First-principles data

[PBE+D3(BJ)] chromium dibromide (CrBr2) [P-1], -0.5% biaxial strain in the (001) plane: mean atomic volume = 25.5 Å³/atom